DFT results

LDA gives neutral Ir on the Zn site (IrZn) in IrRh6Zn [P4/mmm, #123] (32-atom simulation cell) a density of states within about 0.4 eV of the Fermi level of 1.107 states/eV per atom.